{"formula": "aluminium phosphate", "sg": "P2_1, No. 4", "xc": "PBEsol", "energy per atom referenced to the P3221 structure [meV/atom]": -0.61}
{"formula": "S", "sg": "C2/m", "xc": "PET-OMat-S (machine-learned potential)", "remark": "doubtful: it includes the strain energy of another functional's geometry", "energy per atom referenced to the P3221 structure [meV/atom]": 486.8}
{"formula": "tin dioxide", "sg": "P3_121, No. 152", "xc": "PBEsol", "energy per atom referenced to the P3221 structure [meV/atom]": 0.01}
{"formula": "stishovite (SiO2)", "sg": "P42/mnm", "xc": "non-SCC DFTB (tight binding)", "energy per atom referenced to the P3221 structure [meV/atom]": 164.2}